First-principles data

formula, system, functional, remark, result
gas-phase reaction Ni(thd)2 → Ni(thd) + thd, "thd: 2,2,6,6-tetramethyl-3,5-heptanedionato", a collision-limit estimate on ωB97M(2)//PBE0-D3(BJ), not checked against measurements; a ground state's spin is unsure, upper limit of log10 k∞ (k∞ in s⁻¹) at 200 °C -20.9; upper limit of log10 k∞ (k∞ in s⁻¹) at 300 °C -13.2; upper limit of log10 k∞ (k∞ in s⁻¹) at 400 °C -7.8
the reaction Ru(C6H6)(chd)* → Ru(chd)* + C6H6* on Ru(0001) precovered with 3.8 NH per nm², "1.59 nm² cell, chd: 1,3-cyclohexadiene", optB88-vdW//rev-vdW-DF2, "the same calculation in rev-vdW-DF2 missed its lab check on clean surfaces' barriers; the path may rise further; any barrier to entering the layer is left out; only an estimate, as no saddle converged", TS energy vs. gas-phase reactant -0.13 eV
reaction Ir(EtCp)* + H* → Ir* + EtCpH* on Ir(211), EtCpH: 1-ethylcyclopentadiene, optB88-vdW//rev-vdW-DF2, this method puts whole depositions too far uphill, reaction energy at infinite separation of the adsorbed species 0.28 eV
one Na atom on a free-standing 1H-WS₂ sheet missing one complete WS_6 trigonal prism, -, RPBE on r²SCAN+rVV10 geometries, the same calculation in r2SCAN+rVV10 missed its lab check; may not be converged; the empty opening is metastable, "ETS − E_free atom for penetration through the sheet -2.37 eV; transition-state energy for passing through the sheet, relative to an adatom on the pristine sheet -1.96 eV"
Ti(NH)Cl₃* fragmentation step giving TiCl₃* + NH* on a TiN(100) slab with an N/Ti mixed termination, -, harmonic transition-state theory on optB88-vdW//rev-vdW-DF2, the same calculation in rev-vdW-DF2 missed its lab check on barriers, "log10 of the forward rate constant in s⁻¹ at 200 °C -13.5; log10 of the forward rate constant in s⁻¹ at 300 °C -8.9; log10 of the forward rate constant in s⁻¹ at 400 °C -5.6; common logarithm of the rate constant of the back reaction in s⁻¹ per site, at 300 °C and unit coverages 6.8"
"disordered RuO₂/Ru(0001) with 3.8 OH nm⁻², a stand-in for ruthenium's native oxide", "reaction O-H* + Hf(NMe2)4 → O-Hf(NMe2)3* + HNMe2 (Hf(NMe2)4 = tetrakis(dimethylamido)hafnium) at a full inhibitor layer of aniline (bound by aniline + OH* → C6H6N* + H2O; 3.8 per nm²), less one molecule per cell,, surface cell area 1.57 nm²", r²SCAN+rVV10, not checked against measurements; its electronic state is in doubt; one patch of a glass that a learned potential made, "ΔE, separated reactants → adsorbed products -1.50 eV; overall reaction energy, separated reactants to separated products -0.94 eV"
gas-phase ion-pair formation e⁻ + BH2(vinyl) → BH(vinyl)⁺ + H⁻ + e⁻, -, PBE0-D3(BJ)//ωB97X-D3(BJ), not checked against measurements, thermodynamic threshold (T = 0 K) 10.68 eV
free pair of neutral krypton and barium atoms, "lowest state found, referenced to the free atoms", scalar-relativistic ωB97M-V, not checked against measurements, pair interaction energy at an interatomic distance of 1.4 Å 67.57 eV; pair interaction energy at an interatomic distance of 1.5 Å 49.37 eV; pair interaction energy at an interatomic distance of 1.6 Å 35.62 eV; pair interaction energy at an interatomic distance of 1.8 Å 18.77 eV; pair interaction energy at an interatomic distance of 2 Å 9.949 eV; pair interaction energy at an interatomic distance of 2.2 Å 5.237 eV
"As_Ni in NiSi(010) (Ni/Si-terminated, site depth 5.0 Å)", axes chosen so that b < a < c, BEEF-vdW on rescaled rev-vdW-DF2 geometries, the same calculation in rev-vdW-DF2 missed its lab check on pure metals, "reaction energy for substituting As for Ni, consuming AsH₃(g) and releasing 3/2 H₂(g) and ferromagnetic Ni(s) 2.75 eV"
β-SnLi, r2SCAN-relaxed structure, r²SCAN+SOC, -, areal ballistic conductance for transport normal to the (001) plane 0.354 ×10¹⁵ S/m²; areal ballistic conductance for transport normal to the (100) plane 0.360 ×10¹⁵ S/m²; areal ballistic conductance for transport normal to the (110) plane 0.378 ×10¹⁵ S/m²; areal ballistic conductance for transport normal to the (101) plane 0.361 ×10¹⁵ S/m²; areal ballistic conductance for transport normal to the (111) plane 0.378 ×10¹⁵ S/m²
Ti–O bond cleavage in TiF₃-OTi(OH)₃ (a cluster model of TiO₂) by HF together with H₃O⁺ in aqueous solution, "3 extra explicit H2O, [preassociated etchant] = 1 M, via initial coordination of the entering group to the metal", ωB97M-V/SMD//B3LYP-D4, "this method missed its lab check; includes the metal's uptake of water; the metal may hold too few waters; forms with a further bridge, which can be much lower, were left out", "electronic energy of the reactant complex relative to the isolated reactants -129.5 kJ/mol; relative electronic energy of TS1 (Ti–F formation and H transfer, separated reactants set to zero) -115.1 kJ/mol; ΔEel of the intermediate vs. separated reactants (scissile bond intact, new non-aqua ligand on the metal) -180.3 kJ/mol; relative electronic energy of TS2 (Ti-O scission, separated reactants as zero) -126.8 kJ/mol; electronic energy of the exit-channel complex relative to the separated-reactant asymptote -137.2 kJ/mol"
dissociative ionization of gaseous ZnBr by electron impact to form Zn⁺ + Br + 2 e⁻, -, CCSD(T)//ωB97X-D3(BJ), not checked against measurements, thermodynamic threshold (T = 0 K) 10.99 eV